Crystal  Symmetry  Case  Functional  Remark  Result
CdZn3Se3Te  R3m  -  HSE06  -  atomic volume 26.0 Å3/atom
V2Pt3  I4/mmm  -  LDA  -  mean density of states in a window of roughly ±0.2 eV centred on EF 0.677 states/eV per atom
La3LuO6  P3m1  at 15 GPa  r2SCAN+SOC  -  calculated band gap 4.22 eV
Zr₄Sc  I4/m  -  PET-OMat-S (machine-learned potential)  -  second-order elastic constant C44 36.16 GPa; νH 0.326; longitudinal wave velocity of the polycrystalline aggregate 4.437 km s⁻¹; transverse elastic wave velocity in the polycrystal 2.254 km s⁻¹; Debye temperature from elastic wave velocities 263.7 K
CuW  P4/mmm  on the lattice of WIr  PBEsol  -  basal-plane ρe-ph at 300 K 18.35 μΩ cm; ρph(300 K) along c 35.15 μΩ cm; dimensionless electron–phonon coupling λel-ph 0.898; electron mean free path at 300 K 4.561 nm
LiC₂HO₂  P1̄  +3% uniaxial strain along [100]  r²SCAN  -  calculated band gap 3.61 eV
AgSeO3  P21/m  +1.5% biaxial strain in the (001) plane  r²SCAN  without LO-TO splitting  highest-frequency Γ mode without LO–TO splitting 828 1/cm
Cd3ZnTe3S  Pmm2  +2% uniaxial strain along [001]  Stillinger-Weber (force field)  -  elastic strain energy 1.738 meV per atom; longitudinal stress in uniaxial tension (+) or compression (−) 0.934 GPa